PbZrO3 (Pbam), interstitial N
functional: r2SCAN meta-GGA
remark: the guest may have taken a host atom's site
QTAIM charge of the N atom with the defect in the -3 charge state: -1.61 e

reaction AlI* + H* → Al* + HI* on Al-terminated D023-ZrAl3(110)
functional: RPBE//rev-vdW-DF2
remark: this method puts whole depositions too far uphill
energy of reaction with all species adsorbed separately: 1.45 eV

transfer of one hydrogen atom from CH3CH(CH3)OH* to the surface, leaving CH3CH(CH3)O*, on Mo(110) initially covered with 2.3 EtCp groups/nm², lateral cell area: 1.75 nm²
functional: optB88-vdW//rev-vdW-DF2
remark: the same calculation in rev-vdW-DF2 missed its lab check on clean surfaces' barriers; the clean surface's cell may differ in width
transition-state energy relative to that on the clean surface, both referenced to the gas phase: 0.34 eV

4H-SiC (P6_3mc), defect pair of the Si vacancy and a vanadium-for-Si substitution, first defect on the hexagonal (h) and second on the cubic (k) Si site, net magnetic moment 1 μB when the charge is -2 and 0 μB when it is -3
functional: HISS
remark: the spin is unsure; a lower electronic state was found; may be a broken-symmetry spin state; such barriers missed their lab check, and real ones can be far lower
height of the crossing point above the initial-state minimum in the configuration coordinate diagram, electron capture at q = -2: 0.24 eV
Marcus barrier height for electron trapping at the defect with charge -2: 0.24 eV

GaN, defect pair of a native N interstitial and a P-for-N substitution (N_i–P_N), charge -1, C1 symmetry, local vibrational mode: the 3rd highest of 3 found about its light atoms, shared by the defect's P and N, in a phonon gap
functional: RPBE at r2SCAN's lattice
remark: its lab check passed, but had no case like this
mode frequency (harmonic): 376 cm⁻¹

alpha-quartz GeO2 (P3121), Al on Ge's site next to N on O's site, charge 0, spin 1, about C1 symmetry, nucleus: O with 2 Ge at 1.75 Å, 3.18 Å from the atom with the most spin
functional: r2SCAN on HSE06 geometries
remark: in a test radical the isotropic part was over 25% off the all-electron value
isotropic hyperfine interaction with the oxygen-17 nucleus: -3.19 MHz
¹⁷O dipolar hyperfine coupling T (A∥ = a_iso + 2T): -1.13 MHz

cubic Sc2O3 (Ia-3), Rh-for-Sc substitution (Rh_Sc), substitutional site 8a, coordination number 6 with O ligands, mean bond length at the site 2.12 Å
functional: DD-RSH-CAM
remark: less sure for a partly filled d or f shell; the host's gap may be too wide
(1−/2−) charge transition level above the VBM: 5.08 eV
(1−/2−) charge transition level below the CBM: 2.20 eV
(2−/4−) charge transition level above the VBM: 6.71 eV
(2−/4−) charge transition level below the CBM: 0.57 eV

CaF2 (Fm-3m), O on F's site, net spin 1 μB at charge +2 and 0 μB at charge +1
functional: DD-r2SCAN
remark: such values missed their lab check
emission FWHM at 0 K for electron capture in charge state +2: 0.70 eV
luminescence band width at 0 K for capture of a hole by the defect with charge +1: 0.63 eV

a-InGaZnO (In:Ga:Zn = 2:1:2), Zn atom (bonded to 3 O and 2 H; to 4 O without the defect; 1.66 Å from the defect) at an O vacancy holding two H (charge 0; as two H on metals; the missing O was bonded to 2 In and 1 Zn; nearest metals Zn at 2.0 Å, In at 2.1 Å, Zn at 2.9 Å, In at 3.1 Å and Zn at 3.4 Å)
functional: LAK on r2SCAN geometries
remark: such values missed their lab check; a learned potential made the glass; includes a lasting rearrangement of the glass
⁶⁷Zn quadrupolar coupling constant C_Q: 15.4 MHz

AlCl3* dissociation into AlCl2* and Cl* on Al-terminated Al3Ta(110) with 7.2 preadsorbed Br atoms per nm², lateral cell area: 1.4 nm²
functional: optB88-vdW//rev-vdW-DF2
remark: the same calculation in rev-vdW-DF2 missed its lab check on clean surfaces' barriers; the surface itself rearranges; the layer has a lower arrangement that the search missed; may include a further rebuilding of the surface
activation energy from the adsorbed reactant: 0.84 eV

a-In-Zn-O (cation ratio In:Zn = 1:2), Zn atom (bonded to 4 O at 1.97 to 2.00 Å), melt-quench model no. 3, without defects
functional: LAK on r2SCAN geometries
remark: such values missed their lab check; a learned potential made the glass
⁶⁷Zn quadrupolar coupling constant C_Q: -15.9 MHz

reaction Pt(CH2CHCH2)2* → Pt(CH2CHCH2)* + CH2CHCH2* on Si-terminated PtSi(011) (axes b < a < c) precovered with 2.5 H per nm², lateral cell area: 1.58 nm²
functional: rev-vdW-DF2
remark: this method missed its lab check on clean surfaces' barriers; the saddle is mainly another motion than the bond's breaking
activation energy from the adsorbed reactant: 0.43 eV
apparent activation energy relative to the gas-phase reactant: -3.34 eV
transition-state energy relative to that on the clean surface, both referenced to the gas phase: -0.02 eV